DFT results

monoclinic β-Ga2O3 (C2/m) with 1.11% of the O atoms replaced by F (6.3×10²⁰ cm⁻³), periodic array of neutral dopants, site beside 3 Ga (1 of them tetrahedral), at the undoped r2SCAN lattice, site symmetry m / r²SCAN (remark: the same calculation in HSE06 missed its lab check; another form is close in energy, and other methods may prefer it) / spin-orbit correction to the optical effective mass m*_opt in a rigid-band model of the pristine host at equal electron density: 0.0 %
ZrHfO4 (Pc), oxygen monovacancy, at an O site coordinated by 2 Hf and 2 Zr (mean distance 2.19 Å), magnetic moment 0 μB in charge state 0 and 1 μB in charge state -1, metastable configuration in charge state 0 / r²SCAN + one-dimensional multiphonon theory with HSE06 coupling (remark: from an extrapolated curve; near or past the s-wave limit, so it only shows fast capture; such values missed their lab check badly, and real capture can be far faster) / σn(T = 300 K) for direct multiphonon capture of an electron at a defect of charge 0: 2.1e-15 cm²